First-principles data

According to r²SCAN, W at the Σ5 (210)[001] symmetric tilt grain boundary in fcc Rh (substituting for Rh 1.2 Å from the boundary plane, one solute atom per 0.81 nm²) (remark: this method missed its lab check) has a segregation energy from a substitutional site in bulk Rh (negative if bound) of -0.03 eV.
According to r²SCAN, W at the Rh/TiN coincidence phase boundary with (111) planes facing each other and N-terminated TiN (substituting on the most open Rh site, one solute atom per 1.00 nm², matched at 16:13 surface cells, rotated by 13.9°, TiN strained by -0.4% and -0.4%) (remark: not checked against measurements; an idealized interface, with no sites tried inside the TiN) has a segregation energy from a substitutional site in bulk Rh (negative if bound) of -0.12 eV.